Calculated properties

* trivalent Si center back-bonded to two Si atoms and one O atom near the interface of Si(001)/SiO2/HfO2, 0.5 Å into the Si from interface 4, the lower (001) face of Si against SiO2, total charge 0, reaction: Si-H → bare Si + H on a nearby anion: RPBE + transition-state theory with a kT/h prefactor (remark: one path at one site in one model; no saddle lies above both ends; the same calculation in HSE06 missed its lab check) log10(k_f/s⁻¹) with zero-point energy correction at 125 °C -16.4, log10(k_f/s⁻¹) with zero-point energy correction at 400 °C -4.2
* oxygen vacancy near the a-Al2O3/a-In3GaZn2O8 interface, 0.4 Å into the amorphous In3GaZn2O8 from interface 1, total charge 0, reaction: the O vacancy + H2 → 2 H on its cations: HISS + transition-state theory with a kT/h prefactor (remark: one path at one site in one model; not checked against measurements) log10(k_f/s⁻¹) with zero-point energy correction at 125 °C 2.1, log10(k_f/s⁻¹) with zero-point energy correction at 400 °C 6.7, base-10 logarithm of the reverse rate constant (s⁻¹) including zero-point energy at 125 °C -6.8, base-10 logarithm of the reverse rate constant (s⁻¹) including zero-point energy at 400 °C 1.5